Formula & Space group & System & Theory & Remark & Result & observed \\
\hline
Li3Cr2Fe2O8 & C2/m & - & r2SCAN & - & magnetic moment per atom 1.0 μB per atom & - \\
rhombohedral LiGaS$_{2}$ (lithium thiogallate) & R$\bar{3}$m, #166 & - & SCAN & - & conduction-band effective mass 0.45 m_e & - \\
In2TeSe & - & sheet & HSE06 & - & conduction band minimum below the vacuum level 3.5 eV & - \\
BiFeO3 & R3c & - & LDA (VWN) & not the ground state & near-Fermi-level density of states (DOS, window half-width ≈ 0.2 eV) 0.671 states/eV per atom; spin polarization near E$_{F}$ -61.93 %; highest spin moment of any atom 2.466 μ_B & ordered moment = 3.7 μB (perovskite, for Fe, neutron diffraction) \\
rhombohedral GeGa$_{2}$Te$_{4}$ & R$\bar{3}$m, #166 & at 4.5 GPa & r2SCAN+D3(BJ) & - & a-axis length 3.849 Å; density ρ 7.038 g/cm^3; average distance from each atom to its closest neighbor 2.724 Å; shortest Ge–neighbor distance in the first coordination shell 2.788 Å; d$_{max}$ from Ge to its first coordination shell 2.788 Å; volumetric change -10.58 % & - \\
hexagonal ZrSeTe & P6$_{3}$mc, #186 & - & LDA & doubtful & near-Fermi-level density of states (DOS, window half-width ≈ 0.2 eV) 0.279 states/eV per atom & - \\
In2GaP3 & P3m1 & +1.5% biaxial strain in the (0001) plane, other dimensions held & PBEsol & - & average distance from each atom to its closest neighbor 2.469 Å; shortest P–neighbor distance in the first coordination shell 2.364 Å; d$_{max}$ from P to its first coordination shell 2.562 Å & - \\
MnWSb2 & P-3m1 & at 6 GPa & PBEsol & - & highest spin moment of any atom 2.233 μ_B & - \\
zinc-blende ZnSe & F-43m & -1% biaxial strain in the (111) plane & GW (G₀W₀@LDA) & - & calculated band gap 1.9 eV & unstrained ZnSe (F-43m): band gap = 2.7 eV (bulk) \\
hexagonal VTaSe$_{4}$ & P$\bar{6}$m2, #187 & - & LDA (VWN) & - & near-Fermi-level density of states (DOS, window half-width ≈ 0.2 eV) 0.757 states/eV per atom; spin polarization near E$_{F}$ -18.78 %; highest spin moment of any atom 0.649 μ_B & - \\
orthorhombic GdZn$_{3}$ & Pmmm, #47 & - & MACE-MPA-0 (machine-learned potential) & not the ground state & ΔE$_{f}$ -0.2 eV per atom & - \\
monoclinic Mo$_{4}$SSe$_{7}$ & Pm, #6 & -3% biaxial strain in the (001) plane & LDA & doubtful & conduction-band effective mass 0.47 m_e & - \\
orthorhombic SiPCl & Ima2, #46 & - & LDA & - & m$_{h}$* (harmonic average over directions) 1.015 m_e & - \\
hexagonal close-packed titanium & - & +3.6% shear strain between [0001] and [1-100] & revPBE & - & near-Fermi-level density of states (DOS, window half-width ≈ 0.2 eV) 1.117 states/eV per atom; Fermi velocity averaged over the Fermi surface 2.633 10⁵ m/s; elastic strain energy 3.389 meV atom⁻¹; τ 1.628 GPa & - \\
trigonal PbZrNAs & P3m1, #156 & at 4 GPa & rev-vdW-DF2 & - & a-axis length 3.408 Å; c lattice constant 8.426 Å; density ρ 7.590 g/cm^3; average distance from each atom to its closest neighbor 2.378 Å; shortest As–neighbor distance in the first coordination shell 2.645 Å; d$_{max}$ from As to its first coordination shell 2.645 Å & - \\
WMo2ReS8 & Pmm2 & - & PBE & - & near-Fermi-level density of states (DOS, window half-width ≈ 0.4 eV) 0.240 states/eV per atom & - \\